Calculated properties

Within RPA@r2SCAN, ordered RuAl₀.₅Ga₀.₅ (P4/mmm) is found to have an enthalpy of mixing ΔH_mix from the Pm3̄m end members RuAl and RuGa of 12.59 meV per atom.